compound & symmetry & system & method & volume [Å³/atom] \\
\hline
NbTiSiGe & Pmmm & at 5 GPa & GGA-PBEsol & 15 \\
SbBAs2 & P-3m1 & - & DFT-LDA & 19 \\
Ga2AlAs3 & Imm2 & -1.5% biaxial strain in the (001) plane & PET-OMAD-S (machine-learned potential) & 22 \\
HfTa4C2N3 & R3m & at 8 GPa & GGA-PBE & 11 \\
Co3Ni4Cu & P4mm & +2% uniaxial strain along [100] & PET-OMat-S (machine-learned potential) & 11 \\
NbSn2S3Se3 & P3m1 & -1.5% isotropic strain within the (0001) plane & rev-vdW-DF2 & 23 \\
RhCo & Pm-3m & - & GGA-PBEsol & 12 \\
gamma′-Fe2Ni2N & - & - & GGA-PBE & 11 \\